DFT results

An O atom (bonded to 4 Zn; 3.17 Å from the defect) at an O vacancy holding one H (charge -1; as H on metal; the missing O was bonded to 3 In and 1 Zn; nearest metals Zn at 1.8 Å, In at 1.9 Å, Zn at 2.0 Å, In at 2.8 Å and In at 3.7 Å) in amorphous In-Zn oxide (In:Zn = 1:3) was studied in r2SCAN (remark: such values missed their lab check; a learned potential made the glass; it may ionize in a larger cell; metals trap two of the electrons, and in HSE06 such forms are almost never as stable as charge +1; includes a lasting rearrangement of the glass), where its nuclear quadrupole coupling constant C_Q of ¹⁷O equals 1.82 MHz and its η_Q equals 0.43.

Within HSE06-D3(BJ)//r2SCAN+rVV10 with a ωB97M-V cluster correction, the etch step (*N)Si(OH)3 + H2O(g) → *NH + Si(OH)4(g) (H2O breaking the last Si-N back bond, with a neighbouring group of the surface as the proton's relay; once the site has reacted with 2 H2O) on β-Si3N4(0001) with 6.0 NH2 and 6.0 NH per nm² (1.50 nm² cell) (remark: r2SCAN+rVV10 missed its lab check on barriers; a lower path may exist) is found to have an E_a (from the adsorbed state) of 1.93 eV, an E(TS) − E(separated reactants) of 1.38 eV and a ΔE‡_rev (adsorbed products → TS) of 2.54 eV.

Within r2SCAN, an O atom (bonded to 1 In and 2 Ga; 3.08 Å from the defect) at an O vacancy (charge 0; the missing O was bonded to 2 In, 1 Ga and 1 Zn; nearest metals Zn at 1.6 Å, Ga at 1.7 Å, In at 2.4 Å, In at 2.6 Å and In at 3.5 Å) in amorphous In-Ga-Zn-O (In:Ga:Zn = 2:3:1) (remark: not checked against measurements; a learned potential made the glass; with the core hole its sign may differ) is found to have an initial-state O 1s core-level shift (CLS) from the mean O binding energy in the defect-free film of -0.05 eV and an initial-state O 1s core-level binding energy shift relative to the same atom in the defect-free structure of -0.22 eV.

Within r2SCAN, vacancy-mediated scandium diffusion in HfB₂ in P6/mmm (occupying the Hf lattice site, associated with a missing Hf atom) (remark: this method missed its lab check; may not be converged with the cell's size) is found to have a diffusion activation energy at constant vacancy concentration of 6.69 eV.

polar orthorhombic (Pca21) ZrO2 with Al on 3.12% of the cation sites and Cl on 1.56% of the anion sites (stress-free, one quasi-random Zr31AlO63Cl cell) was studied in r2SCAN+rVV10, where its mean strain-clamped static permittivity, electronic plus ionic equals 25.4, its clamped static relative permittivity along a (long axis) equals 20.8, its static relative permittivity ε_r along the b axis at constant strain equals 27.1 and its static relative permittivity ε_r along the polar c-axis at constant strain equals 28.3.

An O atom (bonded to 2 Ga and 1 Zn at 1.82 to 2.02 Å) in non-crystalline Ga-Zn oxide of metal composition Ga:Zn = 5:1 (defect-free quenched configuration #3) was studied in LAK on r2SCAN geometries (remark: such values missed their lab check; a learned potential made the glass), where its nuclear quadrupole coupling constant C_Q of ¹⁷O equals 6.19 MHz.

Aluminum-site gallium neighboring aluminum-site lanthanum (Ga_Al–La_Al) in corundum (Al₂O₃) (charge +1, spin 1/2, about C1 symmetry, nucleus: Al with 6 O at 1.83 to 1.95 Å, 1.92 Å from the atom with the most spin) was studied in HSE06 (remark: the isotropic part lacks core polarization), where its smallest-magnitude principal value of the ²⁷Al hyperfine tensor equals -8.88 MHz, its principal ²⁷Al hyperfine coupling of second-largest magnitude equals -15.0 MHz and its largest-magnitude principal value of the ²⁷Al hyperfine tensor equals -15.2 MHz.

Within transition-state theory on PBEsol with r2SCAN+rVV10's prefactor, a Cr adatom on Al(100) (remark: the same calculation in r2SCAN+rVV10 missed its lab check on barriers; the prefactor is assumed, and may be tenfold off; only a scale, as the barrier is under 3 kT) is found to have a rate constant k_ex(400 °C) per path for exchange with a surface atom of 4.1e+11 s⁻¹.

Within r2SCAN, aluminum-site hafnium neighboring a vacant oxygen site (Hf_Al–Va_O) in rhombohedral perovskite LaAlO₃ (lowest-energy configuration for each charge state) (remark: rough, as the host's stress is far from linear; not checked against measurements) is found to have a relaxation volume ΔV_rel of the 0 charge state of 12.3 Å³.

the gas-phase ligand exchange PtH2(CH3)Cp + AlH3 → PtH3Cp + AlH2(CH3) was studied in ωB97X-D3(BJ), where its singlet TS entropy with respect to the isolated reactants (step 1 of 2, 298 K, 1 bar) equals -151.7 J/(mol K) and its ZPE correction to the TS enthalpy relative to the isolated reactants (singlet surface, step 1 of 2) equals 6.8 kJ mol⁻¹.

wurtzite ZnO with Ca on 8.33% of the cation sites ((0001) film at -2% biaxial strain, one quasi-random Zn44Ca4O48 cell, uniform polarization reversal through the layered hexagonal structure) was studied in r2SCAN+rVV10, where its saddle-point volume per cation site equals 23.43 Å³, its c/a (TS) equals 1.642 and its theoretical band gap (at the transition state) equals 1.48 eV.

Within transition-state theory with Eckart tunneling on ωB97M-V//ωB97X-D3(BJ), the gas-phase proton-transfer ligand exchange between SiH₃N(CH₃)₂ and H₂O₂ forming SiH₂(N(CH₃)₂)(OOH) + H₂ (remark: this method missed its lab check on rates) is found to have a high-pressure-limit log₁₀(reaction efficiency per collision) at 100 °C of -22.9, a high-pressure-limit log₁₀(reaction efficiency per collision) at 200 °C of -19.3, a high-pressure-limit log₁₀(reaction efficiency per collision) at 300 °C of -16.8 and a high-pressure-limit log₁₀(reaction efficiency per collision) at 400 °C of -15.1.

Within r2SCAN on r2SCAN+rVV10 geometries, a surface Zr atom (bonded to 6 O, and to N of the adsorbate; 0.8 Å below the adsorbate-free surface's top heavy atom; one of 2 alike) beside intact adsorbed Ta(NMe2)5 on clean (1̄11) face of ZrO₂ in the monoclinic phase (areal coverage of 0.75 per square nanometer) (remark: partly dissociated, with a bond stretched by over 18%) is found to have a ground-state QTAIM charge of Zr of 2.65 e, a q_Bader(Zr) with the core hole (hole charge included) of 2.67 e and a full span of initial-state Zr 3d5/2 XPS shifts within the set of like atoms (highest − lowest) of 0.06 eV.

Within r2SCAN, GaP (F-43m) at a substitutional Zn doping level of 7.7×10²⁰ cm⁻³ (Ga-site dopant fraction x = 3.12%) (periodic dopants in charge state q = 0, undoped lattice parameters from r2SCAN, w/o SOC) (remark: not checked against measurements) is found to have a Fermi level position below the VBM in a rigid-band model of the undoped host with the same number of holes of 0.216 eV and a g(E_F) of the undoped host in the rigid-band model at equal hole concentration of 5.5e+21 per eV per cm³.

SiC (polytype 4H, P63mc) with 3.8×10²⁰ cm⁻³ of Sb impurities at 0.781% occupancy of the C sublattice (neutral dopant in a periodic supercell, hexagonal site with 4 Si neighbors, undoped r2SCAN lattice parameters, 3m site symmetry, without SOC) was studied in TASK on r2SCAN geometries (remark: not checked against measurements; another form is close in energy, and other methods may prefer it), where its E_F − E_CBM of the pure host at equal electron concentration with a homogeneous compensating background charge equals 0.246 eV.

Within r2SCAN, osmium at a substitutional site (Os_Rh) in Rh in Fm3̄m is found to have a Bader charge on Os of 0.19 e, a local magnetic moment on Os of 0 μB, an Ω_rel of 0.2 Å³ and a shortest osmium-rhodium distance of 2.67 Å.

the reaction MoBr* + H* → Mo* + HBr* on Si-terminated hexagonal MoSi2(10-11) was studied in harmonic transition-state theory on r2SCAN+rVV10//rev-vdW-DF2 (remark: the same calculation in rev-vdW-DF2 missed its lab check on barriers; the saddle is mainly another motion than the bond's breaking), where its log10 of the forward rate coefficient in s⁻¹ per surface site at 200 °C, for unit coverages of the reactants equals -15.0, its log10 of the forward rate coefficient in s⁻¹ per surface site at 300 °C, for unit coverages of the reactants equals -9.7, its log10 of the forward rate coefficient in s⁻¹ per surface site at 400 °C, for unit coverages of the reactants equals -6.0 and its log10 of the backward rate constant in site⁻¹ s⁻¹ at 300 °C and unit coverages equals 13.1.

Within HISS, interstitial O near the interface of Al2O3 on Ga-terminated GaAs(001) (1.0 Å into the amorphous Al2O3 from interface 2, the lower cation-terminated (001) face of GaAs against Al2O3, bonded to 1 Al + 2 Ga at charge +2, bonded to 1 Al + 2 Ga at charge -2, Fermi level at the VBM of GaAs, against O2 molecules) (remark: one site in one model; the defect moves or rebonds away from this site; not checked against measurements) is found to have a ΔE_f, charge state -2 of 0.61 eV.

Within LAK on r2SCAN geometries, a Zn atom (bonded to 4 O; 2.53 Å from the defect) at interstitial H (charge +1; as a hydroxyl; nearest metals Ga at 2.3 Å, In at 2.5 Å, Zn at 2.5 Å, In at 2.8 Å and In at 3.4 Å) in InGaZnO₄ in the amorphous state (remark: such values missed their lab check; a learned potential made the glass; includes a lasting rearrangement of the glass) is found to have a ⁶⁷Zn quadrupole coupling constant (C_Q) of -13.3 MHz.

Within rev-vdW-DF2, W(110) with H at the transition state for inward diffusion (the weakest-bound atom of a 10.5 H atoms/nm² adlayer (6 per cell), others kept on the surface, between its most stable site within 2.15 Å below the surface and that 2.15–4.3 Å deep) is found to have a H Bader charge of -0.48 e.

Within r2SCAN, an O atom (bonded to 2 In and 2 Zn; 3.61 Å from the defect) at an O vacancy with one H 2.0 Å away (charge -1; as H on metal; the missing O was bonded to 1 In and 3 Zn; the metals nearest to the vacant site are In at 1.6 Å, Zn at 1.9 Å, Zn at 2.1 Å, Zn at 2.6 Å and Zn at 3.3 Å) in non-crystalline In-Zn oxide of metal composition In:Zn = 1:1 (remark: not checked against measurements; a learned potential made the glass; it may ionize in a larger cell; metals trap two of the electrons, and in HSE06 such forms are almost never as stable as charge +1; without the cell's charged background, about 0.2 eV higher per unit of positive charge; with the core hole its sign may differ) is found to have an initial-state O 1s core-level shift (CLS) from the mean O binding energy in the defect-free film of 0.21 eV and an initial-state O 1s core-level binding energy shift relative to the same atom in the defect-free structure of -0.01 eV.

Within r2SCAN, an O atom (bonded to 1 In and 2 Ga; 3.00 Å from the defect) at interstitial H (charge -1; as a hydroxyl; nearest metals Ga at 2.4 Å, In at 2.6 Å, Ga at 2.7 Å, Ga at 2.9 Å and Ga at 2.9 Å) in non-crystalline In-Ga oxide of metal composition In:Ga = 1:5 (remark: not checked against measurements; a learned potential made the glass; metals trap two of the electrons, and in HSE06 such forms are almost never as stable as charge +1; without the cell's charged background, about 0.2 eV higher per unit of positive charge; with the core hole its sign may differ) is found to have an initial-state O 1s core-level shift (CLS) from the mean O binding energy in the defect-free film of -0.56 eV and an initial-state O 1s core-level binding energy shift relative to the same atom in the defect-free structure of -1.21 eV.

Within r2SCAN-D4//ωB97X-D3(BJ), the gas-phase protolysis AlH(CH3)2 + CH3SH → AlH(CH3S)(CH3) + CH4 is found to have a molar reaction enthalpy Δ_rH at T = 298 K of -118.4 kJ mol⁻¹.

A C atom (in C4H12N2Sb; bonded to 3 H and N; one of 4 alike) of the adsorbed product of the step Si-H* + Sb(NMe2)3 → Si-Sb(NMe2)2* + HNMe2 on hydrogen-passivated Si(100)-2×1 surface with a single H on every dimer atom (areal coverage of 0.85 per square nanometer) was studied in PBEsol ΔSCF on r2SCAN+rVV10 geometries (remark: not checked against measurements; the product may have lower forms; less sure, as electrons probably drifted into a level that the hole pulls down), where its core-level C 1s binding-energy shift (relative to C bonded to 3 H and N in gaseous Sb(NMe2)3) equals -0.93 eV.